Computed values

[r²SCAN+rVV10 with HSE06 band edges] P-3m1 hafnium disulfide (0001)/6H silicon carbide (0001)B stack: valence band offset of HfS₂ with respect to SiC = -0.69 eV, conduction band offset of HfS₂ with respect to SiC = -1.76 eV
[r²SCAN+rVV10] Pm-3m LaCd (100) on an I4/mmm praseodymium oxytelluride (102) substrate: shortest interatomic distance across the interface = 2.32 angstrom, interface dipole potential = 1.01 eV